Calculated properties

An In atom (bonded to 3 Cl, and to 2 O of the surface) of intact adsorbed InCl3 on a-InGaZnO4 (6.9 OH/nm²) (surface coverage 0.86 nm⁻²) was studied in PBEsol ΔSCF on r2SCAN+rVV10 geometries (remark: not checked against measurements; one small patch, and a learned potential made the glass; the surface is metastable, as it has a lower form; partly dissociated, with a bond stretched by over 18%; a bond of the surface opens), where its core-level In 3d5/2 binding-energy shift (relative to In bonded to 3 Cl in gaseous InCl3) equals -3.04 eV.